Calculated properties

When In at a substitutional site paired with the Co interstitial in Si (charge 0, spin 1, about C3v symmetry, nucleus: Si with 3 Si at 2.33 to 2.34 Å, 1 In at 2.59 Å and 1 Co at 2.80 Å, 2.8 Å from the atom with the most spin, mean of 3 alike) is calculated with HSE06 (remark: the isotropic part lacks core polarization), the isotropic ²⁹Si hyperfine coupling a is -15.3 MHz and the axial ²⁹Si hyperfine coupling b (A∥ = a + 2b) is -0.78 MHz.
We ran DD-PBE0 on HSE06 geometries on the Rh interstitial in 4H-CSi (4H polytype, charge +1, spin 1, about C3v symmetry, nucleus: Si with 4 C at 1.79 to 2.04 Å and 1 Rh at 2.17 Å, 2.17 Å from the atom with the most spin, mean of 3 alike) (remark: the ground state is unsure; the isotropic part lacks core polarization) and found that its isotropic ²⁹Si hyperfine coupling a is 1.76 MHz and its axial ²⁹Si hyperfine coupling b (A∥ = a + 2b) is 2.30 MHz.